Ti2AlC MAX phase, +1% uniaxial strain along [0001] / hybrid DFT (HSE06) / calculated band gap: 0.00 eV; vs measured: unstrained Ti2AlC (MAX phase, P63/mmc): band gap 0 eV (a metal, no gap)
hafnium germanate (space group Cmmm, no. 65) / hybrid DFT (HSE06) / longest O bond length in the first coordination shell: 2.091 Å